Crystal	Case	Functional	Remark	Result
SiO₂(101) surface (α-cristobalite) bearing 4.9 OH/nm² as single silanols	reaction O-SiMe3* + InMe3 → O-InMe2* + SiMe4 (inhibitor's displacement; following O-H* + SiMe3(NMe2) → O-SiMe3* + HNMe2; the grafted Si is bonded to one O of the surface), 1.63 nm² supercell	transition-state theory on rev-vdW-DF2//r2SCAN+rVV10	not checked against measurements	common logarithm of the rate constant in s⁻¹ for the adsorbed reactant to cross the barrier at 100 °C -15.7; common logarithm of the rate constant in s⁻¹ for the adsorbed reactant to cross the barrier at 200 °C -9.8; common logarithm of the rate constant in s⁻¹ for the adsorbed reactant to cross the barrier at 300 °C -5.8; common logarithm of the rate constant in s⁻¹ for the adsorbed reactant to cross the barrier at 400 °C -3.1
clean (0001) surface of ruthenium	reaction Hf(NEtMe)4 → C12H31HfN4* + H* (by C-H scission; Hf(NEtMe)4 = tetrakis(ethylmethylamido)hafnium) at a full inhibitor layer of butanal (bound by butanal → C4H7O* + ½ H2; 3.8 per nm²), less one molecule per cell,, surface cell area 1.57 nm²	r2SCAN+rVV10	the inhibitors move aside, over an unknown barrier	net Bader charge of the reacting Ru atom at the TS -0.01 e; net Bader charge of the reacting C atom at the TS 0.55 e; net Bader charge of the reacting H atom at the TS -0.13 e
Si dangling bond (three O back bonds) near the SiO₂/Si(001) interface (model 3)	3.6 Å into the amorphous SiO2 from interface 2, total charge 0, reaction: Si• + NH3 → Si-NH2 + H	LC-ωPBE + transition-state theory with a kT/h prefactor	one path at one site in one model; the bonds that change differ from those named; the products have a lower arrangement; not checked against measurements	log10(k_rev/s⁻¹) with zero-point energy correction at 125 °C 5.5; log10(k_rev/s⁻¹) with zero-point energy correction at 400 °C 8.7
isolated Ga⁰–Lu⁰ atom pair	lowest state found, referenced to the free atoms	scalar-relativistic PBE0	not checked against measurements	pair interaction energy at an interatomic distance of 0.35 Å 7760.3 eV; pair interaction energy at an interatomic distance of 0.4 Å 5218.1 eV; pair interaction energy at an interatomic distance of 0.45 Å 3641.8 eV; pair interaction energy at an interatomic distance of 0.5 Å 2611.7 eV; pair interaction energy at an interatomic distance of 0.6 Å 1401.1 eV; pair interaction energy at an interatomic distance of 0.7 Å 764.1 eV
an O vacancy near the interface of amorphous Al2O3 on bixbyite In2O3(001)	0.1 Å into the amorphous Al2O3 from interface 1, at a site bonded to 2 Al + 2 In	r2SCAN	one site in one model; one charge is only metastable; a nearby site is lower; a lower state of another sort isn't counted; includes a wider rearrangement of the stack; not converged with the cell's size; a lower structure may be missing; the same calculation in HSE06 missed its lab check	ε(+2/+1) − E_VBM of bixbyite In₂O₃ 2.08 eV; ε(+2/0) − E_VBM of bixbyite In₂O₃ 1.96 eV
single Cu adatom on Co(0001) with Pd in a quarter of its top layer	-	RPBE	the added element's arrangement is assumed	d_min(adatom–Co) at the lowest-energy adsorption site 2.44 Å; Δz from the clean surface's topmost atom, at the most stable binding site 1.62 Å; atoms-in-molecules (AIM) charge at the lowest-energy site 0.02 e; abs(μ_spin) on the adatom (Hirshfeld, lowest site) 0.06 Bohr magnetons
the gas-phase dissociative ionization e⁻ + BH2(PH3) → BH(PH3) + H⁺ + 2 e⁻	-	PBE0-D3(BJ)//ωB97X-D3(BJ)	not checked against measurements	thermodynamic threshold (T = 0 K) 17.69 eV
the gas-phase reaction Al(CH3CH(CH3)O)(CH3)2 + cyclo[CH2SiH2CH2SiH2] → Al(CH2SiH2CH2SiH2OCH(CH3)2)(CH3)2	second reactant: a molecular model of a carbosilane ring of two Si; surface modeled: a low-k organosilicate	transition-state theory with Eckart tunneling on PBE0-D3(BJ)//ωB97X-D3(BJ)	not checked against measurements; another of the model's groups binds in the highest saddle, which may lie too low; overstated, as the saddle lies below the reactants	log₁₀[k_∞(100 °C)/(cm³ molec⁻¹ s⁻¹)] -15.6; log₁₀[k_∞(200 °C)/(cm³ molec⁻¹ s⁻¹)] -15.7; log₁₀[k_∞(300 °C)/(cm³ molec⁻¹ s⁻¹)] -15.8; log₁₀[k_∞(400 °C)/(cm³ molec⁻¹ s⁻¹)] -15.8
the gas-phase dissociative electron attachment e⁻ + BMe3(AsH3) → BMe2(AsH3)⁻ (rearranged) + CH3	-	B2GP-PLYP-D3(BJ)//ωB97X-D3(BJ)	not checked against measurements	thermodynamic threshold (T = 0 K) 0.51 eV
β-Si₃N₄ (0001) facet functionalized with NH₂ at 6.0/nm² and NH at 6.0/nm²	C atom (in C7H14HfN3; bonded to H, 2 C and Hf; one of 5 alike) of the adsorbed product of the step N-Hf(C5H5)(NMe2)2* + N2H4 → N-Hf(C5H5)(NMe2)(NHNH2)* + HNMe2 (earlier: HfCp(NMe2)3 binds at N-H and loses NMe2 as HNMe2), coverage = 0.67/nm2	PBEsol ΔSCF on r2SCAN+rVV10 geometries	not checked against measurements; the product may have lower forms	C 1s binding energy shift relative to C bonded to H, 2 C and Hf in gas-phase HfCp(NMe2)3 -0.88 eV
transition state of the gas-phase ligand exchange Cu(Me-amd) + AlCl3 → CuCl + Al(Me-amd)Cl2	singlet path, step 2 of 2; Me-amd: N,N'-dimethylacetamidinate	ωB97X-D3(BJ)	-	scissile Cu–N bond distance 2.07 Å; Mayer bond index of the Cu-N bond that the reaction cleaves 0.36; scissile Al–Cl bond distance 2.26 Å; Mayer bond index of the Al-Cl bond that the reaction cleaves 0.76; r(Cu–Cl) for the bond made in the reaction 2.33 Å; Cu-Cl MBO (bond formed on reaction) 0.46
Si_i near the SiO₂/Si₃N₄ interface	6.6 Å into the amorphous Si3N4 from interface 2, bonded to 4 N at charge +4, bonded to 1 H + 2 N + 1 Si at charge -2	TASK	one site in one model; shallow levels aren't counted; includes a wider rearrangement of the stack; the defect moves or rebonds away from this site	stable charge state q at E_F = E_V (amorphous Si₃N₄) 4 e; equilibrium charge state at E_F = E_C in a-Si₃N₄ -2 e